{"compound": "bare (-111) surface of monoclinic HfO2", "system": "surface Hf atom (bonded to 6 O, and to Br of the adsorbate; 1.3 Å below the adsorbate-free surface's top heavy atom; one of 4 alike) beside reacted SiBr4 (split into Br3Si (on Hf and O) and Br (on Hf)), surface coverage 0.76 nm⁻²", "method": "r2SCAN ΔSCF on r2SCAN+rVV10 geometries", "remark": "its lab check passed, but had no case like this; its calibration, in a metal, may not carry over; other products may be lower; less sure for a transition metal in a compound", "Hf 4f7/2 core-level binding energy (CLBE, from the surface's pre-adsorption vacuum level, aligned to one measured peak) [eV]": 21.58}